DFT results

Ti5Cu2Ni (I4/mmm) by r2SCAN (remark: doubtful: the cell and its end members may not have kept one structure) => enthalpy of mixing ΔH_mix from the Im3̄m end members Ti₅Ni₃ and Ti₅Cu₃ 4.510 meV/atom